| formula | method | remark | result |
|---|---|---|---|
| Ta2C(0001) [P-3m1] deposited on SrPd5(0001) [P6/mmm] | r2SCAN+rVV10 | - | work of separation 5.38 J/m²; shortest distance across 2.70 Å; contact potential -0.05 eV |
| Pm-3m FeNi3(100) on P4132 Nb3Al2C(100) | r2SCAN+rVV10 | - | work of separation 4.46 J/m²; shortest distance across 1.93 Å; contact potential 0.63 eV |
| TiPtGe(110) [F-43m] deposited on ScAlN2(010) [Pmc2_1] [wurtzite (10-10)] | r2SCAN+rVV10 | - | work of separation 2.66 J/m²; shortest distance across 1.95 Å; interface dipole 2.12 eV |
| YPt2(110) [Fd-3m] deposited on Sb2Te(0001) [P-3m1] | r2SCAN+rVV10 | - | work of separation 1.71 J/m²; shortest distance across 2.58 Å; contact potential 0.16 eV |
| InBi(001) [P4/nmm] deposited on Ti5Se4(110) [I4/m] | r2SCAN+rVV10 | - | work of separation 0.57 J/m²; shortest distance across 2.90 Å; contact potential 0.87 eV |
| Te2O5(001) [P2_1] deposited on Nb2O5(100) [C2/c] | r2SCAN+rVV10 | - | work of separation 1.12 J/m²; shortest distance across 2.04 Å; interface dipole -0.17 eV |
| Y2O3(110) [Ia-3] deposited on SiC(110) [F-43m] | r2SCAN+rVV10 | - | work of separation 1.99 J/m²; shortest distance across 1.69 Å; interface dipole -2.94 eV |
| AlGaAs2(001) [P-4m2] [zincblende (100)] deposited on AgLaOS(001) [P4/nmm] | r2SCAN+rVV10 | - | work of separation 1.59 J/m²; shortest distance across 2.30 Å; interface dipole 0.13 eV |
| Yb(110) [Fm-3m] deposited on NbRu(101) [P4/mmm] | r2SCAN+rVV10 | - | work of separation 2.57 J/m²; shortest distance across 2.75 Å; contact potential -1.65 eV |
| Fm-3m NiO(100) on Fm-3m CaS(100) | r2SCAN+rVV10 | - | work of separation 0.69 J/m²; shortest distance across 2.69 Å; interface dipole 0.89 eV |
| P63/mmc Cr2AlC(0001) on Pm-3n Nb3Ge(111) | r2SCAN+rVV10 | - | work of separation 4.44 J/m²; shortest distance across 2.46 Å; contact potential 0.83 eV |
| P63/mmc MoTe2(0001) on Pnma GeS(100) | r2SCAN+rVV10 | - | work of separation 0.36 J/m²; shortest distance across 3.54 Å; interface dipole -0.09 eV |
| YScO3(001) [Pnma] deposited on Sb2Se3(100) [Pnma] | r2SCAN+rVV10 | - | work of separation 0.65 J/m²; shortest distance across 2.10 Å; interface dipole -0.57 eV |
| Ru2Si(001) [Pnma] deposited on Ti2AlC(0001) [P6_3/mmc] | r2SCAN+rVV10 | - | work of separation 5.01 J/m²; shortest distance across 2.42 Å; contact potential -0.12 eV |
| Nd2O2Te(103) [I4/mmm] deposited on PbF2(110) [Fm-3m] | r2SCAN+rVV10 | - | work of separation 0.86 J/m²; shortest distance across 2.27 Å; interface dipole 0.78 eV |
| PaN(110) [Fm-3m] deposited on LaLuO3(001) [Pnma] | r2SCAN+rVV10 | this method failed a lab check: work of separation | work of separation 1.90 J/m² |